Computed values

| compound | space group | method | log-log slope of magnetic moment versus volume | bulk modulus under hydrostatic loading [GPa] |
|---|---|---|---|---|
| MgHfTi | #129 | r2SCAN meta-GGA | 10.4 | 67.3 |